Calculated properties

Formula, Symmetry, System, Functional, Remark, Result
homogeneous gas reaction in which MoBr4 oxidatively adds CH3OH to afford MoH(CH3O)Br4, -, -, PW6B95-D3(BJ)//ωB97X-D3(BJ), the same calculation in ωB97M-V missed its lab check on activation energies; spin-contaminated, "activation enthalpy at 298 K (from separated reactants, singlet path) 185.6 kJ/mol"
cubic ordered Mg0.125Zn0.875Se, "F-43m, no. 216", "Re on the Mg site (Re_Mg), chemically ordered alloy", HSE06, -, zero phonon line (electron capture at charge +2) 1.91 eV; relaxation energy (electron capture at charge +2) 0.24 eV; mean phonon energy (electron capture at charge +2) 26 meV; lower bound on the Huang Rhys factor (electron capture at charge +2) 9.3; classical barrier to nonradiative capture (electron capture at charge +2) 2.89 eV; emission peak if radiative (electron capture at charge +2) 1.67 eV
the reaction HCOOH* → HCOO* + H* on Ru(0001) precovered with 0.6 cymene per nm², -, "1.59 nm² cell, cymene: p-cymene", r2SCAN+rVV10//rev-vdW-DF2, the same calculation in rev-vdW-DF2 missed its lab check on clean surfaces' barriers; any barrier to entering the layer is left out, energy of the transition state relative to the gas-phase reactant -0.71 eV
isolated neutral Re–Tl atom pair, -, "lowest state found, E(AB) − E(A) − E(B)", scalar-relativistic Hartree-Fock, "not checked against measurements; lacks spin-orbit coupling, which matters here", interaction energy (2 Å apart) 6.984 eV; interaction energy (2.2 Å apart) 3.368 eV; interaction energy (2.4 Å apart) 1.512 eV; interaction energy (2.6 Å apart) 0.538 eV
pristine TiN(100), -, "C atom (in C2H5; bonded to 2 H and C, and to Ti of the surface) of the adsorbed product of the step GaEt3 → GaEt2* + Et*, coverage 0.86 × 10¹⁴ cm⁻²", RPBE ΔSCF on r2SCAN+rVV10 geometries, not checked against measurements; the product may have lower forms, "core-level C 1s binding-energy shift (relative to C bonded to 3 H and C in gaseous GaEt3, after adding the adsorbate-free surface's work function) -4.38 eV"
O in-diffusion at Si/Ti-terminated TiSi(210), -, "axes b < c < a, 1.0 O atoms/nm², from its most stable site on the surface to that up to 2.15 Å deep", rev-vdW-DF2 + harmonic transition-state theory, not checked against measurements, log10 of the rate constant in s⁻¹ (200 °C) -8.4; log10 of the rate constant in s⁻¹ (300 °C) -4.7; log10 of the rate constant in s⁻¹ (400 °C) -2.1
reaction of Si(NHSiH3)2(NH2)-NHSiH3 (Si3N4 cluster model) with two HF in water to break the Si–N bond, -, "3 extra explicit H2O, [preassociated etchant] = 1 M, associative mechanism", ωB97M-V/C-PCM//B3LYP-D4, this method missed its lab check; the change with temperature is unreliable; ωB97M-V's Si-N barriers are far below those from measured etch rates, "log10 of the Eyring rate per bond in s⁻¹ (80 °C, 1 mol/L of preassociated etchant) 7.4"
"amorphous Si2N2O with 1.7 × 10¹⁴ NH2/cm², 3.4 × 10¹⁴ OH/cm² and 3.4 × 10¹⁴ NH/cm²", -, "etch step (*NH)2(*O)SiF + H2O(g) → (*NH)2SiF(OH) + *OH (H2O breaking the Si-O back bond), on the Si atom starting with Si–F (1.59 Å), Si–O (1.64 Å) and Si–N (1.69, 1.71 Å) bonds, rupture of the 1.64 Å bond, 1.18 nm² per cell", rev-vdW-DF2//r2SCAN+rVV10, "not checked against measurements; its edge-sharing tetrahedra may be unusually reactive; one patch of a glass that a learned potential made; one site of one small amorphous model; the surface is metastable, as it has a lower form", reaction energy (from the separated reactants to the product) -0.52 eV